Computed values

With PET-OMat-S (machine-learned potential), we obtain for the (110) CsCl-type caesium iodide surface (space group #221) (15.9 Å thick) a surface energy of 0.1 J/m^2.

With PET-OMAD-S+D3(BJ) (machine-learned potential), we obtain for a sheet of hafnium(IV) sulfide (HfS₂) (space group #186) (2L) a cleavage energy E_cl of 0.6 J/m^2.

Calculations on Ir1 O4 W1 (space group #65) with PET-OMAD-S (machine-learned potential) yield a volume per atom of 11 A^3/atom.

Calculations on a sheet of 4H-stannic sulfide (1L nanosheet) with LDA (remark: doubtful: it includes the strain energy of another functional's geometry) yield a ΔE_f of -0.5 eV atom⁻¹.

Calculations on magnesium on the indium site (Mg_In) in Al2 In3 N6 Sc1 (space group #157) (1 in every 9 substituted) with AM05 (remark: doubtful: it includes the strain energy of another functional's geometry) yield a substitution energy of -0.1 eV.

Calculations on Nb (space group Im-3m) with AM05 yield a N(E) within ~0.2 eV of E_F of 1.529 states/eV per atom and a mean carrier speed at the Fermi energy of 5.556 10⁵ m/s.

Calculations on a neutral silicon monovacancy (V_Si) (site 4 of 4) in Si4 Ta1 Ti1 (space group #11) (24-site supercell) with r²SCAN yield a N(E) within ~0.4 eV of E_F of 0.295 states/eV per atom.

Calculations on W2MoGeSi5 (space group Cm) with SevenNet-0 (machine-learned potential) yield a ΔE_f of -0.4 eV atom⁻¹.

Calculations on the (101̄0) Ga2 In1 P3 surface (space group #186) (6.8 Å thick) with r²SCAN yield a surface energy of 0.7 J/m^2.

Calculations on the (101) Si2 Th3 surface (space group #127) (5.4 Å thick) with r²SCAN yield a mean nearest-neighbour distance of 2.768 angstrom, a film thickness (nucleus to nucleus) of 4.434 angstrom and a shortest interatomic distance of 2.428 angstrom.

With PBEsol+D3(BJ), we obtain for a neutral zinc monovacancy (V_Zn) (site 2 of 3) in Cd1 Te4 Zn3 (space group #156) (32-site supercell) (remark: doubtful: the moment doesn't fit the electron count, so bands are partly filled on this k-mesh) a total spin moment m_s of the cell of 0.510 Bohr magnetons and a largest local magnetic moment (spin contribution) of 0.070 Bohr magnetons.

Calculations on bismuth on the silicon site (Bi_Si) (next to 8 Ni and 3 Pt) in Ni5 Pt3 Si4 (space group #156) (doped with 8.33% bismuth) with PBE yield a N(E) within ~0.4 eV of E_F of 0.412 states/eV per atom.

With HSE06@PBE, we obtain for BaSe2 (space group C2/c) a computed lowest direct band-gap energy E_dir of 1.692 eV.

With PBE+D3(BJ), we obtain for C3 Ge6 Si1 (space group #8) (remark: doubtful: it includes the strain energy of another functional's geometry) a ΔE_f of 0.4 eV atom⁻¹.

With LDA, we obtain for the (112̄0) Al2 As2 Ga3 P3 surface (space group #160) (5.8 Å thick) a mean nearest-neighbour distance of 2.351 angstrom, a film thickness (nucleus to nucleus) of 4.487 angstrom and a shortest interatomic distance of 2.300 angstrom.

With PBE, we obtain for the (10-10) surface of hexagonal Na3Sb (space group P63/mmc) (4.6 Å film) a mean nearest-neighbour distance of 2.869 angstrom, a film thickness (nucleus to nucleus) of 3.114 angstrom and a shortest interatomic distance of 2.789 angstrom.